DFT results

| formula | space group | case | theory | remark | result |
|---|---|---|---|---|---|
| Na5Li(C2O4)3 | P-1 | - | r2SCAN+rVV10 | - | D_calc 2.44 g/cm3; decomposition energy ΔE_d (compound minus competing phases) 35 meV atom⁻¹; cohesive energy per atom 5.34 eV atom⁻¹ |
| Ga₂Al₂GeSb₂Te | P2₁2₁2, orthorhombic | - | r2SCAN+rVV10 | - | formation energy -0.2 eV atom⁻¹ |
| calcium titanate(10-14) surface | R3c, rhombohedral | - | DFT-r2SCAN | may be polar | E_surf 1.6 J m-2 |
| InSiAsO6 | P312 | (10-11) surface | DFT-r2SCAN | may be polar | E_surf 1.3 J m-2 |
| Pd₃AuBi₂Sb₆ | R-3, rhombohedral | - | DFT-r2SCAN | - | B_0 88 GPa |
| V₂Si₂O₈(OH)₂·H₂O(110) surface | P-1, triclinic | - | r2SCAN+U+rVV10 | - | E_surf 0.2 J m-2 |
| PdAl₃F₁₂ | P-1, triclinic | - | DFT-r2SCAN | - | shear elastic modulus 52 GPa; modulus of elasticity 116 GPa |
| Sc₂CuAu | Fm-3m, cubic | - | DFT-r2SCAN | - | volume per atom 18 Å3/atom |
| HfRe₂ | P6₃/mmc, hexagonal | - | DFT-r2SCAN | - | formation energy -0.4 eV atom⁻¹ |
| La₃CSb(100) surface | Pm-3m, cubic | - | r2SCAN+rVV10 | - | E_surf 0.8 J m-2 |
| CuMnP₂S₆ | C2, monoclinic | - | r2SCAN+rVV10 | - | D_calc 3.14 g/cm3; decomposition energy ΔE_d (compound minus competing phases) 25 meV atom⁻¹; cohesive energy per atom 3.78 eV atom⁻¹ |
| Rb₂CaInOF₅ | I4mm, tetragonal | - | DFT-HSE06 | - | calculated lowest direct bandgap 4.66 eV; calculated fundamental gap including spin–orbit effects 4.65 eV |
| LaGdBi₃₀O₁₆Se₃₂ | Pm, monoclinic | - | r2SCAN+rVV10 | the magnetic order is undecided | magnetization M 0.1 μB/atom |
| Ta₄Al₄Si₂C₉ | P-3m1, trigonal | - | DFT-r2SCAN | - | D_calc 7.90 g/cm3; decomposition energy ΔE_d (compound minus competing phases) 60 meV atom⁻¹; cohesive energy per atom 6.90 eV atom⁻¹; total density of states (TDOS) at E_F 0.13 per eV per atom |
| LiSn₄Se₈ | R3m, rhombohedral | - | DFT-r2SCAN | - | magnetization M 0.0 μB/atom |
| Sc6Mg2B8F | P3m1 | - | DFT-r2SCAN | - | shear elastic modulus 76 GPa; modulus of elasticity 186 GPa |